Calculated properties

Calculations on Sc4In3N7 [R3m] with vdW-DF yield a calculated smallest direct gap of 1.362 eV. With rev-vdW-DF2, we obtain for SrGeF₂I₂ [R3̄m, no. 166] an energy of formation of -1.80 eV per atom. With vdW-DF-cx, we obtain for TiFe₃O₆ [R3, no. 146] a net moment of 0.40 μB per atom. With PBEsol, we obtain for kesterite CZTSe (+2% [110] uniaxial strain, lateral dimensions fixed) an energy relative to the unstrained cell of 2.818 meV/atom and a uniaxial stress, positive in tension of 2.061 GPa. Calculations on MgHg₂O₃ [Cmc2₁, no. 36] with MACE-MPA-0 (machine-learned potential) yield a volume of 16.1 Å³ per atom. With PBE0, we obtain for Al₄PAs₃ [Pc, no. 7] a calculated smallest direct gap of 2.812 eV. With PBEsol, we obtain for Ti₅Ge₃ [P6₃/mcm, no. 193] (-1% uniaxial strain parallel to [11̄00]) a mean transverse strain of 0.274 %. With PBE, we obtain for rhombohedral lithium niobate [R3c, no. 161] ((0001) in-plane biaxial strain of +1.5%, no out-of-plane cell relaxation) (remark: doubtful) a mean electron mass of 1.14 electron masses. Calculations on CoNiO₂ [R3̄m, no. 166] with PBE yield a density of states within about 0.2 eV of the Fermi level of 0.649 states/eV per atom, a mean Fermi velocity of 1.317 10⁵ m/s, a spin polarisation near the Fermi level of -99.92 % and a largest spin moment on one atom of 2.374 μB. With SevenNet-l3i5 (machine-learned potential), we obtain for LaTiAsO₆ [P312, no. 149] a volume of 12.9 Å³ per atom. With PBE, we obtain for RuCoNi₂Al₄ [Pmmm, no. 47] (remark: doubtful: it includes the strain energy of another functional's geometry) an energy of formation of -0.62 eV per atom. With GFN1-xTB (tight binding), we obtain for Ga2AlP3 [Cc] (+2.25% uniaxial strain along [001], other dimensions held) an energy relative to the unstrained cell of 4.298 meV/atom and a uniaxial stress, positive in tension of 2.727 GPa. Calculations on NbCo₂Al [P4/mmm, no. 123] (fixed MoCo₂Al cell) with BLYP yield a calculated band gap of 0.00 eV. Calculations on TaHfC₂ [C2/m, no. 12] with PET-MAD-S 1.6 (machine-learned potential) yield a volume of 11.7 Å³ per atom. Calculations on Ca₂TiGeN₄ [I4̄, no. 82] with PBE yield a hole mass (harmonic mean over directions) of 2.025 m_e. Calculations on GaAlN2 [P4/mmm] (-1% uniaxial strain along [001]) with PET-OMAD-S (machine-learned potential) yield an energy relative to the unstrained cell of 0.739 meV/atom and a uniaxial stress, positive in tension of -2.769 GPa. With LDA, we obtain for PZT 50/50 [Amm2, no. 38] (+2% [010] uniaxial strain, lateral dimensions fixed) a calculated smallest direct gap of 2.116 eV. When unstrained TaCo3 (α, Cu3Au type, Pm-3m) is measured, the density is 12.25 g/cm³ (X-ray density, metastable phase, X-ray diffraction). With PBEsol, we obtain for L12 TaCo₃ [Pm3̄m, no. 221] (biaxially strained by -0.75% in the (110) plane) a density of 12.90 g/cm³, a mean distance to the nearest neighbour of 2.524 Å, a shortest distance from Ta to its first shell of neighbours of 2.524 Å, a longest distance from Ta to its first shell of neighbours of 2.556 Å and a strain normal to the (110) plane of 0.493 %. Calculations on GaAl6PAs6 [Imm2] with PET-OMAD-S+D3(BJ) (machine-learned potential) yield a volume of 21.9 Å³ per atom. With MACE-MPA-0 (machine-learned potential), we obtain for AuIn [P4/mmm, no. 123] (+3% uniaxial strain parallel to [001]) (remark: without LO-TO splitting) a top optical phonon of 82 cm⁻¹. Calculations on Sr₃HfMn₂O₉ [P4mm, no. 99] (biaxially strained by -2.25% in the (001) plane) with LDA+U yield a net moment of 0.00 μB per atom. Calculations on Sn2S3Se [P3m1] (+3% biaxial strain in the (11-20) plane) with GW (G₀W₀@PBE) yield a calculated smallest direct gap of 1.702 eV. Calculations on AuInSn2 [P-3m1] with PET-OMAD-S (machine-learned potential) (remark: without LO-TO splitting) yield a top optical phonon of 131 cm⁻¹. With PBEsol, we obtain for InAlN₂ [P4̄m2, no. 115] a volume of 12.8 Å³ per atom.